First-principles data

We ran r²SCAN on the Ca2 La1 Rh1(021) surface (space group No. 63) (top layer Ca, then Ca and Rh) and found that its work function Φ is 2.67 eV. When the Ca1 Ir1 O6 Sr3(02-21) surface (space group No. 167) (top layer O, then SrCaO (out of SrCaO2) and O) is calculated with r²SCAN, the work function Φ is 2.88 eV. When the Ba2 Ir1 Lu1 O6(100) surface (space group No. 225) (top layer O, then 2 Ba) is calculated with r²SCAN, the work function Φ is 2.55 eV. We ran r²SCAN on the Hf3 Si1(110) surface (space group No. 221) (top layer a half layer of HfSi, then 2 Hf) and found that its work function Φ is 3.71 eV.